Computed values

rhombohedral RuCuAl4 (R-3m, no. 166) was studied in PET-MAD-S 1.6 (machine-learned potential), where its ΔEf equals -0.3 eV/atom. Within DFT-LDA, hexagonal TaNbW2S4Se4 (P-6m2, no. 187) (remark: doubtful: it includes the strain energy of another functional's geometry) is found to have a ΔEf of -0.9 eV/atom. Within PET-OMAD-S (machine-learned potential), orthorhombic TiNbSi2 (Cmmm, no. 65) is found to have a ΔEf of -0.5 eV/atom. monoclinic Ge2SiN4 (Pm, no. 6) was studied in GGA-PBEsol, where its ΔEf equals -0.5 eV/atom. Hg3Zn3TeS2Se3 (P31m) was studied in GGA-PBEsol, where its ΔEf equals -0.4 eV/atom. Within SevenNet-l3i5 (machine-learned potential), rhombohedral HfGe2N4 (R3m, no. 160) is found to have a ΔEf of -0.4 eV/atom. monoclinic Mg5HgSTeSe4 (Cm, no. 8) was studied in GGA-PBEsol, where its ΔEf equals -1.0 eV/atom. A 2D sheet of InGaTe2 was studied in PET-OMat-S+D3(BJ) (machine-learned potential), where its ΔEf equals -0.2 eV/atom. CdMgZn2S2Se2 (P2) was studied in r²SCAN (remark: doubtful: it includes the strain energy of another functional's geometry), where its ΔEf equals -1.0 eV/atom. monoclinic Sn3Si3Ge2 (Cm, no. 8) was studied in GGA-PBEsol (remark: doubtful: it includes the strain energy of another functional's geometry), where its ΔEf equals 0.2 eV/atom. Within RPBE, monoclinic Ni4GeSi3 (Pm, no. 6) (remark: doubtful: it includes the strain energy of another functional's geometry) is found to have a ΔEf of -0.4 eV/atom. monoclinic In4AlP2As3 (Cm, no. 8) was studied in DFT-LDA (remark: doubtful: it includes the strain energy of another functional's geometry), where its ΔEf equals -0.3 eV/atom. Within GGA-PBEsol, 6R-CaGe2 is found to have a ΔEf of -0.5 eV/atom. Within GGA-PBEsol, orthorhombic Ag3PS4 (Pmn21, no. 31) is found to have a ΔEf of -0.2 eV/atom. trigonal YSc2N3 (P-3m1, no. 164) was studied in SevenNet-0 (machine-learned potential), where its ΔEf equals -1.8 eV/atom. Within DFT-LDA, monoclinic Sn2BiSb3Te8 (Pm, no. 6) is found to have a ΔEf of -0.2 eV/atom.